Q: What does HSE06 ΔSCF on r2SCAN geometries give for the Ga-N pair (GaZr–NO) in monoclinic zirconium oxide (charge +2, on the O site with 3 Zr at 2.05 to 2.16 Å, atom: Ga with 4 O at 1.89 to 1.99 Å and 1 N at 1.91 Å, part of the defect) (remark: such values missed their lab check, which had only other elements)?
A: The Ga 2p core-level binding energy shift relative to substitutional Ga on the Zr site in charge state -1 is 0.48 eV.

Q: What does PBEsol at r2SCAN's lattice give for N on O's site next to Si on Ga's site in β-Ga2O3 [C2/m] (charge 0, at a 4-fold site of O and a 4-fold site of Ga, Cs symmetry, local vibrational mode: the highest of 4, shared by the defect's N and Si) (remark: its lab check passed, but had no case like this)?
A: The harmonic vibrational wavenumber is 906 cm-1.

Q: What does rev-vdW-DF2//r2SCAN+rVV10 give for aniline adsorbed on Si(111), with one F on each top Si atom (coverage 0.87 per nm², intact) (remark: not checked against measurements; the gap nearly closes, so it's sensitive to the cell and method; an idealized termination)?
A: The adsorption energy (negative if bound) is -0.33 eV.

Task: estimate the r2SCAN ΔSCF on r2SCAN+rVV10 geometries result for an O atom (bonded to C; O-C 1.18 Å; one of 2 alike) of intact adsorbed dicobalt hexacarbonyl tert-butylacetylene on 0.25 ML O(fcc)/Ir(111)-(2×2) (coverage 0.98 per nm²) (remark: not checked against measurements; at best metastable, as a reacted form is lower).
Answer: ΔEB(O 1s) + Φ(adsorbate-free surface), relative to gaseous Co2(CO)6(HC≡CtBu), O bonded to C -2.70 eV, initial-state part of the O 1s shift (relative to O bonded to C in gaseous CCTBA, after adding the adsorbate-free surface's work function) -0.14 eV and final-state (screening) part of the O 1s shift (relative to O bonded to C in gaseous CCTBA, after adding the adsorbate-free surface's work function) -2.56 eV

Q: What does r²SCAN give for an O atom (bonded to 3 In and 1 Zn; 2.97 Å from the defect) at an O vacancy (charge 0; the missing O was bonded to 2 In and 2 Zn; nearest metals Zn at 1.5 Å, In at 1.9 Å, In at 2.0 Å, Zn at 2.9 Å and Zn at 3.5 Å) in amorphous 5:1:3 indium-gallium-zinc oxide (remark: not checked against measurements; a learned potential made the glass; the structure isn't a minimum in HSE06; with the core hole its sign may differ)?
A: The initial-state O 1s core-level binding energy shift relative to the O average in the defect-free film is 0.12 eV and the ΔEB(O 1s, initial state) with respect to the same site in the defect-free cell is -0.02 eV.

Task: estimate the HSE06 ΔSCF on r2SCAN+rVV10 geometries result for a C atom (in a molecule with no bond to the surface; bonded to 2 H, C and P) of intact adsorbed BuPO3H2 on α-cristobalite SiO₂(101) surface with 2.4 OSi(CH3)3 and 2.4 OH groups per nm² (coverage 0.61 per nm²) (remark: not checked against measurements; one of several forms of this termination).
Answer: core-level C 1s binding-energy shift (relative to C bonded to 2 H, C and P in gaseous BuPO3H2) -0.89 eV

Q: What does RPBE ΔSCF on r2SCAN+rVV10 geometries give for a C atom (bonded to H, 2 C and Zr; one of 5 alike) of intact adsorbed ZrCp(NMe2)3 on bare Al(111) (coverage 0.91 per nm²) (remark: its lab check passed, but had no case like this; partly dissociated, with a bond stretched by over 18%)?
A: The binding energy of the C 1s photoemission line (zero at the Fermi level, calibrated using one measured line) is 285.02 eV.

Task: estimate the PBEsol on r2SCAN geometries result for the recoil ejection of H from the surface of 4H-SiC(0001):H, one H per outermost Si atom (kick along the outward normal to the H atom, which has 1 H-Si bond to the surface and is outermost, 0.98 nm² cell at 0 K) (remark: not checked against measurements).
Answer: vertical dissociation energy for removing a neutral hydrogen atom at fixed geometry 3.92 eV

Task: estimate the PBEsol on HSE06 geometries result for the Ba-vacancy pair (BaHf–VO) in m-hafnium dioxide (charge -1, spin 1/2, on the O site with 3 Hf at a mean 2.08 Å, about C1 symmetry, nucleus: O with 4 Hf at 2.14 to 2.29 Å, 2.14 Å from the atom with the most spin).
Answer: isotropic hyperfine interaction with the oxygen-17 nucleus -25.3 MHz, anisotropic part b of the ¹⁷O hyperfine interaction (A∥ = a_iso + 2b) -2.16 MHz, nuclear quadrupole coupling constant of ¹⁷O -0.90 MHz and local spin population from Voronoi analysis 0.020 electrons

Task: estimate the r2SCAN on HSE06 geometries result for interstitial Ir in wurtzite GaN [P63mc] (charge +2, spin 1/2, about Cs symmetry, nucleus: Ir with 3 N at 1.74 to 2.18 Å and 4 Ga at 2.33 to 2.73 Å, part of the defect and with the most spin) (remark: transition-metal guests' couplings missed their lab check; this charge is never the stable one; the orbital term is left out, and may be large; the isotropic part lacks core polarization; in a test radical the isotropic part was over 25% off the all-electron value).
Answer: anisotropic ¹⁹³Ir hyperfine constant b (A∥ = a + 2b) -16.1 MHz

Task: estimate the optB88-vdW//rev-vdW-DF2 result for the reaction H2* → 2 H* on Al/Ni-terminated NiAl(110) precovered with 7.5 I per nm² (0.94 nm² cell) (remark: the same calculation in rev-vdW-DF2 missed its lab check on clean surfaces' barriers; getting through the layer probably has a higher barrier).
Answer: activation barrier relative to the adsorbed reactant 0.66 eV, transition-state energy relative to the separately adsorbed products 0.51 eV, transition-state energy referenced to the vapour-phase reactant 0.59 eV and coverage-induced shift of the transition-state energy from its clean-surface value, both relative to the gas phase 0.31 eV

Task: estimate the r2SCAN+rVV10 result for a neutral B atom on Ge's site in adsorbate-free Ge(001)-(2×1) strained biaxially by −3.0% in the surface plane (1.20 nm² cell) (remark: includes a rearrangement of the surface).
Answer: mean distance from B in the second atomic layer to its bonded host neighbours 2.10 angstrom